According to PBEsol on rescaled r2SCAN geometries, H trapped at a vacancy of Si in TaSi2 [P6222] (H next to 2 Ta and 2 Si) (remark: not checked against measurements) has a ZPE-uncorrected E<sub>bind</sub>(H_i–vacancy) with attraction taken as positive of 0.97 eV and a H–vacancy binding energy (relative to interstitial H, positive for attraction, with r2SCAN ZPE correction) of 1.01 eV.
At the r2SCAN+rVV10 on rescaled r2SCAN geometries level, hydrogen trapped by the cobalt vacancy in cubic CoSi [P2<sub>1</sub>3] (H next to 2 Co and 1 Si) (remark: not checked against measurements) shows a ZPE-uncorrected E<sub>bind</sub>(H_i–vacancy) with attraction taken as positive of 0.24 eV and a H–vacancy binding energy (relative to interstitial H, positive for attraction, with r2SCAN ZPE correction) of 0.26 eV.
At the RPBE on rescaled r2SCAN geometries level, hydrogen trapped by the nitrogen vacancy in tetragonal TiTaN<sub>2</sub> [I4<sub>1</sub>/amd] (H next to 3 Ti and 3 Ta) (remark: not checked against measurements; the real crystal is probably full of vacancies, unlike this ideal one) shows a ZPE-uncorrected E<sub>bind</sub>(H_i–vacancy) with attraction taken as positive of 2.41 eV and a H–vacancy binding energy (relative to interstitial H, positive for attraction, with r2SCAN ZPE correction) of 2.51 eV.
At the PBEsol on rescaled r2SCAN geometries level, hydrogen trapped by the silicon vacancy in hexagonal Ti<sub>3</sub>SiC<sub>2</sub> [P6<sub>3</sub>/mmc] (H next to 3 Ti) (remark: not checked against measurements) shows a ZPE-uncorrected E<sub>bind</sub>(H_i–vacancy) with attraction taken as positive of 1.06 eV and a H–vacancy binding energy (relative to interstitial H, positive for attraction, with r2SCAN ZPE correction) of 0.98 eV.